First-principles data

Ga2NiRuCa (space group I-4m2, tetragonal)
functional: MS-PBEl
average volume per atom: 17.6 Å³/atom

Sc4InAl (space group P-6m2)
functional: r2SCAN
average volume per atom: 22.2 Å³/atom